First-principles data

orthorhombic SrTcO₃ by r2SCAN → bulk modulus 187 GPa
rhombohedral Ag1 Al4 Si2 Sr1 in No. 166 by r2SCAN → energy of formation -0.22 eV/atom
hexagonal Ga1 Hf1 Mo3 O8 in No. 186 by r2SCAN+U → bulk modulus 162 GPa
orthorhombic Ag1 Zn3 in No. 59 by r2SCAN → shear modulus 44 GPa, Young's modulus 116 GPa
cubic nickel diphosphide in No. 205 by r2SCAN, from the Fermi surface → mean plasma frequency 0.78 eV
Sr3BiN in Pm-3m, temperature: 300 by Boltzmann equation in r2SCAN → mean lattice thermal conductivity at 300 K by the Boltzmann equation in r2SCAN 2.91 W/(m K), lattice thermal conductivity in its worst direction at 300 K by the Boltzmann equation in r2SCAN 2.91 W/(m K), ratio of the best direction's lattice thermal conductivity to the worst's at 300 K by the Boltzmann equation in r2SCAN 1.00, mean width of the phonons, as a share of their frequency, at 300 K by the Boltzmann equation in r2SCAN 3.30 %, share of the lattice thermal conductivity that is tunnelling between modes at 300 K by the Boltzmann equation in r2SCAN 8.00 %
rhombohedral O21 Sr9 W4 in No. 167 by r2SCAN → volume 14.7 Å³/atom
orthorhombic Li1 Sn1 in No. 63 by rev-vdW-DF2 → density 4.77 g/cm³, states at Fermi level 0.231 per eV per atom
orthorhombic B12 Li5 Si2 in No. 63, spin polarisation off by r2SCAN → density 1.82 g/cm³, cohesive energy 5.02 eV/atom, states at Fermi level 0.062 per eV per atom
tetragonal Al2 Re1 in No. 139, (001) slab by r2SCAN → surface energy 1.36 J/m2
delafossite silver chromite by r2SCAN → shear modulus 46 GPa, Young's modulus 127 GPa
RhPt in R-3m, (01-15) surface by r2SCAN → work function 5.03 eV
TaNb5C6 in C2/m by r2SCAN → volume 11.2 Å³/atom
6H-AlAs in P63mc by HSE06 → computed least direct gap 2.76 eV, computed band gap with spin-orbit coupling 2.20 eV; vs experiment: AlAs (F-43m): smallest direct gap = 3.0 eV (approximate); AlAs (cubic, F-43m): band gap = 2.16 eV (indirect)
BiOF in Pnma by r2SCAN+D4 → density 9.39 g/cm³; vs experiment: BiOF (zavaritskite, P4/nmm): density = 9.21 g/cm³ (from X-ray cell)
hexagonal yttrium fluorosulfide (YSF) in No. 194, (202̄1) slab by r2SCAN (remark: perhaps lowered by a distortion) → surface energy 0.81 J/m2